A vacancy on the Ti sublattice in Ti5Si3 (P6_3/mcm, No. 193) (Wyckoff multiplicity 4, site symmetry 3.2) was studied in RPBE + dilute-defect thermodynamics with r2SCAN vibrations (remark: the same calculation in r2SCAN missed its lab check on diffusion in compounds), where its log10 of the equilibrium concentration per lattice site at 400 °C (stoichiometric crystal) equals -17.8, its log10 of the equilibrium concentration per lattice site at 400 °C (0.2 at.% excess Si) equals -12.9 and its log10 of the equilibrium concentration per lattice site at 400 °C (0.2 at.% excess Ti) equals -20.9.
A Pd-on-Si antisite defect in Pd2Si (P-62m, No. 189) (crystallographic site, multiplicity 2, oriented site-symmetry symbol -6.., lowest-energy form of this kind found) was studied in RPBE + dilute-defect thermodynamics with r2SCAN vibrations (remark: not checked against measurements; the vibrations may not be converged with the k-points; the crystal distorts easily, so it may depend on the cell; may be far off, as the crystal is nearly unstable), where its log10 of the equilibrium concentration per lattice site at 400 °C (stoichiometric crystal) equals -10.7, its log10 of the equilibrium concentration per lattice site at 400 °C (0.2 at.% excess Pd) equals -2.9 and its log10 of the equilibrium concentration per lattice site at 400 °C (0.2 at.% excess Si) equals -19.9.
A vacancy on the Al sublattice in Al3Nb (I4/mmm, No. 139) (site with mult. 2, site symm. 4/mmm, Al3Ti-type (D0_22) structure) was studied in PBEsol + dilute-defect thermodynamics with r2SCAN vibrations (remark: the same calculation in r2SCAN missed its lab check on diffusion in compounds), where its log10 of the equilibrium concentration per lattice site at 400 °C (stoichiometric crystal) equals -14.6, its log10 of the equilibrium concentration per lattice site at 400 °C (0.2 at.% excess Al) equals -17.9 and its log10 of the equilibrium concentration per lattice site at 400 °C (0.2 at.% excess Nb) equals -12.1.
Within RPBE + dilute-defect thermodynamics with r2SCAN vibrations, a Ru self-interstitial in RuSi (Pm-3m, No. 221) (ruthenium split-interstitial pair centered on an ruthenium lattice site, approx. ⟨110⟩-oriented) (remark: not checked against measurements) is found to have a log10 of the equilibrium concentration per lattice site at 400 °C (stoichiometric crystal) of -48.6, a log10 of the equilibrium concentration per lattice site at 400 °C (0.2 at.% excess Ru) of -46.7 and a log10 of the equilibrium concentration per lattice site at 400 °C (0.2 at.% excess Si) of -50.5.
Interstitial Si in Rh2Si (Pnma) (Si-Rh dumbbell on Rh's site, lowest such form found) was studied in PBEsol + dilute-defect thermodynamics with r2SCAN vibrations (remark: not checked against measurements), where its log10 of the equilibrium concentration per lattice site at 400 °C (stoichiometric crystal) equals -26.9, its log10 of the equilibrium concentration per lattice site at 400 °C (0.2 at.% excess Rh) equals -32.8 and its log10 of the equilibrium concentration per lattice site at 400 °C (0.2 at.% excess Si) equals -17.2.
A vacancy on the Al sublattice in Al2Y (Fd-3m, No. 227) was studied in RPBE + dilute-defect thermodynamics with r2SCAN vibrations (remark: the same calculation in r2SCAN missed its lab check on diffusion in compounds), where its log10 of the equilibrium concentration per lattice site at 400 °C (stoichiometric crystal) equals -10.6, its log10 of the equilibrium concentration per lattice site at 400 °C (0.2 at.% excess Al) equals -13.2 and its log10 of the equilibrium concentration per lattice site at 400 °C (0.2 at.% excess Y) equals -7.8.
Within PBEsol + dilute-defect thermodynamics with r2SCAN vibrations, W on Si's site paired with interstitial Si in W5Si3 (I4/mcm) (lowest such form found) (remark: not checked against measurements) is found to have a log10 of the equilibrium concentration per lattice site at 400 °C (stoichiometric crystal) of -35.6, a log10 of the equilibrium concentration per lattice site at 400 °C (0.2 at.% excess Si) of -37.8 and a log10 of the equilibrium concentration per lattice site at 400 °C (0.2 at.% excess W) of -34.4.
A vacancy on the Cu sublattice in CuAl (C2/m, No. 12) (2-fold Wyckoff position with site symmetry 2/m, cell angle β = 125°) was studied in r2SCAN + dilute-defect thermodynamics with r2SCAN vibrations (remark: this method missed its lab check on diffusion in compounds), where its log10 of the equilibrium concentration per lattice site at 400 °C (stoichiometric crystal) equals -6.5, its log10 of the equilibrium concentration per lattice site at 400 °C (0.2 at.% excess Al) equals -5.9 and its log10 of the equilibrium concentration per lattice site at 400 °C (0.2 at.% excess Cu) equals -7.0.
Within PBEsol + dilute-defect thermodynamics with r2SCAN vibrations, a vacancy on the Rh sublattice in RhSi (P2_13, No. 198) (remark: the same calculation in r2SCAN missed its lab check on diffusion in compounds) is found to have a log10 of the equilibrium concentration per lattice site at 400 °C (stoichiometric crystal) of -9.2, a log10 of the equilibrium concentration per lattice site at 400 °C (0.2 at.% excess Rh) of -14.6 and a log10 of the equilibrium concentration per lattice site at 400 °C (0.2 at.% excess Si) of -2.4.
Within r2SCAN + dilute-defect thermodynamics with r2SCAN vibrations, Si on Pd's site paired with interstitial Pd in PdSi (Pnma) (lowest such form found) (remark: not checked against measurements) is found to have a log10 of the equilibrium concentration per lattice site at 400 °C (stoichiometric crystal) of -15.8, a log10 of the equilibrium concentration per lattice site at 400 °C (0.2 at.% excess Pd) of -19.9 and a log10 of the equilibrium concentration per lattice site at 400 °C (0.2 at.% excess Si) of -12.4.
An Al-on-Cu antisite defect in Cu2Al3 (P-3m1, No. 164) was studied in r2SCAN + dilute-defect thermodynamics with r2SCAN vibrations (remark: not checked against measurements), where its log10 of the equilibrium concentration per lattice site at 400 °C (stoichiometric crystal) equals -9.2, its log10 of the equilibrium concentration per lattice site at 400 °C (0.2 at.% excess Al) equals -9.1 and its log10 of the equilibrium concentration per lattice site at 400 °C (0.2 at.% excess Cu) equals -9.4.
Within r2SCAN + dilute-defect thermodynamics with r2SCAN vibrations, a Ru self-interstitial in RuAl (Pm-3m, No. 221) (ruthenium split-interstitial pair centered on an ruthenium lattice site, approx. ⟨010⟩-oriented) (remark: not checked against measurements; uses lower magnetic states in which it wasn't relaxed) is found to have a log10 of the equilibrium concentration per lattice site at 400 °C (stoichiometric crystal) of -36.8, a log10 of the equilibrium concentration per lattice site at 400 °C (0.2 at.% excess Al) of -38.8 and a log10 of the equilibrium concentration per lattice site at 400 °C (0.2 at.% excess Ru) of -34.8.
A Si-on-Ta antisite defect in TaSi2 (P6_222, No. 180) was studied in PBEsol + dilute-defect thermodynamics with r2SCAN vibrations (remark: not checked against measurements), where its log10 of the equilibrium concentration per lattice site at 400 °C (stoichiometric crystal) equals -22.5, its log10 of the equilibrium concentration per lattice site at 400 °C (0.2 at.% excess Si) equals -3.2 and its log10 of the equilibrium concentration per lattice site at 400 °C (0.2 at.% excess Ta) equals -42.1.
Within r2SCAN + dilute-defect thermodynamics with r2SCAN vibrations, a vacancy on the Al sublattice in Al6Re (Cmcm, No. 63) (on the 8-fold Wyckoff site (m..)) (remark: this method missed its lab check on diffusion in compounds) is found to have a log10 of the equilibrium concentration per lattice site at 400 °C (stoichiometric crystal) of -9.6, a log10 of the equilibrium concentration per lattice site at 400 °C (0.2 at.% excess Al) of -10.7 and a log10 of the equilibrium concentration per lattice site at 400 °C (0.2 at.% excess Re) of -8.2.
Within r2SCAN + dilute-defect thermodynamics with r2SCAN vibrations, Al vacancy in Al2La (Fd-3m) (remark: this method missed its lab check on diffusion in compounds) is found to have a log10 of the equilibrium concentration per lattice site at 400 °C (stoichiometric crystal) of -10.4, a log10 of the equilibrium concentration per lattice site at 400 °C (0.2 at.% excess Al) of -13.5 and a log10 of the equilibrium concentration per lattice site at 400 °C (0.2 at.% excess La) of -6.3.
A vacancy on the Si sublattice in ZrSi2 (Cmcm, No. 63) (lowest among the forms found for sites of Wyckoff multiplicity 4 and point symmetry m2m) was studied in PBEsol + dilute-defect thermodynamics with r2SCAN vibrations (remark: the same calculation in r2SCAN missed its lab check on diffusion in compounds), where its log10 of the equilibrium concentration per lattice site at 400 °C (stoichiometric crystal) equals -9.2, its log10 of the equilibrium concentration per lattice site at 400 °C (0.2 at.% excess Si) equals -12.3 and its log10 of the equilibrium concentration per lattice site at 400 °C (0.2 at.% excess Zr) equals -2.2.
Si on Ni's site in Ni3Si (Pm-3m) was studied in RPBE + dilute-defect thermodynamics with r2SCAN vibrations (remark: not checked against measurements; uses lower magnetic states in which it wasn't relaxed), where its log10 of the equilibrium concentration per lattice site at 400 °C (stoichiometric crystal) equals -7.3, its log10 of the equilibrium concentration per lattice site at 400 °C (0.2 at.% excess Ni) equals -11.9 and its log10 of the equilibrium concentration per lattice site at 400 °C (0.2 at.% excess Si) equals -2.7.
Si_Ni–Ni_i defect pair in NiSi (Pnma, No. 62) (most stable of the geometries considered) was studied in RPBE + dilute-defect thermodynamics with r2SCAN vibrations (remark: not checked against measurements), where its log10 of the equilibrium concentration per lattice site at 400 °C (stoichiometric crystal) equals -16.1, its log10 of the equilibrium concentration per lattice site at 400 °C (0.2 at.% excess Ni) equals -20.7 and its log10 of the equilibrium concentration per lattice site at 400 °C (0.2 at.% excess Si) equals -10.8.
An Al self-interstitial in ScAl (Pm-3m, No. 221) ((Al-Al)_Al dumbbell interstitial, ~⟨1-10⟩ orientation) was studied in PBEsol + dilute-defect thermodynamics with r2SCAN vibrations (remark: not checked against measurements), where its log10 of the equilibrium concentration per lattice site at 400 °C (stoichiometric crystal) equals -21.9, its log10 of the equilibrium concentration per lattice site at 400 °C (0.2 at.% excess Al) equals -20.1 and its log10 of the equilibrium concentration per lattice site at 400 °C (0.2 at.% excess Sc) equals -23.7.
An Al self-interstitial in Al4Ca (I4/mmm, No. 139) (lowest-energy non-dumbbell interstitial found, in an open site) was studied in RPBE + dilute-defect thermodynamics with r2SCAN vibrations (remark: not checked against measurements), where its log10 of the equilibrium concentration per lattice site at 400 °C (stoichiometric crystal) equals -11.8, its log10 of the equilibrium concentration per lattice site at 400 °C (0.2 at.% excess Al) equals -11.2 and its log10 of the equilibrium concentration per lattice site at 400 °C (0.2 at.% excess Ca) equals -14.4.
Within r2SCAN + dilute-defect thermodynamics with r2SCAN vibrations, a vacancy on the Re sublattice in Re2Al (I4/mmm, No. 139) (remark: this method missed its lab check on diffusion in compounds) is found to have a log10 of the equilibrium concentration per lattice site at 400 °C (stoichiometric crystal) of -18.8, a log10 of the equilibrium concentration per lattice site at 400 °C (0.2 at.% excess Al) of -16.3 and a log10 of the equilibrium concentration per lattice site at 400 °C (0.2 at.% excess Re) of -21.2.
Within PBEsol + dilute-defect thermodynamics with r2SCAN vibrations, V vacancy in Al3V (I4/mmm) (D022 structure) (remark: the same calculation in r2SCAN missed its lab check on diffusion in compounds) is found to have a log10 of the equilibrium concentration per lattice site at 400 °C (stoichiometric crystal) of -8.9, a log10 of the equilibrium concentration per lattice site at 400 °C (0.2 at.% excess Al) of -2.6 and a log10 of the equilibrium concentration per lattice site at 400 °C (0.2 at.% excess V) of -13.7.
A vacancy on the Al sublattice in Al3Hf (I4/mmm, No. 139) (DO22 phase, 4-fold site with -4m2 symmetry) was studied in RPBE + dilute-defect thermodynamics with r2SCAN vibrations (remark: the same calculation in r2SCAN missed its lab check on diffusion in compounds), where its log10 of the equilibrium concentration per lattice site at 400 °C (stoichiometric crystal) equals -17.5, its log10 of the equilibrium concentration per lattice site at 400 °C (0.2 at.% excess Al) equals -20.1 and its log10 of the equilibrium concentration per lattice site at 400 °C (0.2 at.% excess Hf) equals -16.1.
Within r2SCAN + dilute-defect thermodynamics with r2SCAN vibrations, a vacancy on the Si sublattice in Mo5Si3 (I4/mcm, No. 140) (site of multiplicity 8 and site symmetry m.2m) (remark: this method missed its lab check on diffusion in compounds) is found to have a log10 of the equilibrium concentration per lattice site at 400 °C (stoichiometric crystal) of -16.1, a log10 of the equilibrium concentration per lattice site at 400 °C (0.2 at.% excess Mo) of -12.1 and a log10 of the equilibrium concentration per lattice site at 400 °C (0.2 at.% excess Si) of -20.6.